{"formula": "cubic yttrium oxyfluoride", "sg": "F4̄3m", "case": "element: F", "xc": "PBEsol", "remark": "with PBEsol standing in", "site-averaged ¹⁹F isotropic magnetic shielding [ppm]": 177}